First-principles data

crystal & symmetry & functional & remark & result & experiment \\
\hline
rhombohedral IrScS₃ & R3̄ & hybrid DFT (HSE06) & - & calculated direct band gap 1.77 eV; calculated band gap with SOC 1.61 eV & - \\
trigonal C₁₇H₂₃ & P3̄ & hybrid DFT (HSE06) & - & calculated direct band gap 3.10 eV & - \\
orthorhombic La₂O₃ & Pbcn & hybrid DFT (HSE06) & - & calculated direct band gap 5.41 eV & La2O3 (C-form, Ia-3): optical gap = 5.6 eV (film, onset of strong absorption, UV absorption edge) \\
SrMg5P4 & P-3m1 & hybrid DFT (HSE06) & - & calculated direct band gap 2.64 eV; calculated band gap with SOC 1.88 eV; theoretical density 2.61 g/cm³; energy relative to competing phases 22 meV per atom & - \\
monoclinic Hf₂AlLiN₄ & Pc & hybrid DFT (HSE06) & - & calculated direct band gap 3.75 eV; calculated band gap with SOC 3.68 eV & - \\
NaNdS2 & R-3m & r2SCAN+rVV10 & 4f levels left out & calculated direct band gap 3.06 eV & - \\
orthorhombic GaZn₅CsS₇ & Pmn2₁ & hybrid DFT (HSE06) & - & calculated direct band gap 2.11 eV & - \\
rhombohedral ZrTh₃O₈ & R3̄m & hybrid DFT (HSE06) & - & calculated direct band gap 5.60 eV; calculated band gap with SOC 5.57 eV & - \\
orthorhombic Ti₃Cu₂La₂SrBa₂O₁₅ & Pma2 & r2SCAN+U & - & calculated direct band gap 0.61 eV & - \\
HgZn3Te4 & I-42m & hybrid DFT (HSE06) & - & calculated direct band gap 1.55 eV & - \\
triclinic Zn₃B₂O₆ & P1̄ & hybrid DFT (HSE06) & - & calculated direct band gap 5.02 eV & - \\
monoclinic AlAgP₂S₆ & P2₁ & hybrid DFT (HSE06) & - & calculated direct band gap 3.12 eV & - \\
rhombohedral BiNa₂SbO₆ & R3 & hybrid DFT (HSE06) & - & calculated direct band gap 3.26 eV & - \\
monoclinic InSeO₅H & P2₁/c & HSE06+D3 & - & calculated direct band gap 4.61 eV; calculated band gap with SOC 4.55 eV; theoretical density 4.52 g/cm³; energy relative to competing phases 7 meV per atom & - \\
Sr3PbSe4 & Cmmm & hybrid DFT (HSE06) & - & calculated direct band gap 2.98 eV; calculated band gap with SOC 2.58 eV & - \\
Sr14Ni7O27 & P321 & DFT (r2SCAN) & - & calculated direct band gap 1.38 eV & - \\